Compound & Space group & Theory & Result \\
\hline
ordered Hg$_{0.2}$Cd$_{0.8}$O & I4/m & r2SCAN meta-GGA & bulk modulus 146 GPa \\
LiAlTeSe & Pna2$_{1}$ & r2SCAN+rVV10 & bulk modulus 35 GPa \\
EuBO3 & R-3c & r2SCAN meta-GGA & largest atomic moment 5.98 μB; magnetisation 1.11 T; lead of parallel spins over the best other order 3 meV per magnetic atom \\
MgO & Fm$\bar{3}$m & derived from r2SCAN, and from the RPA on the lowest face (on RPBE's orbitals, with r2SCAN's relaxation) & Griffith toughness by the RPA 0.82 MPa √m \\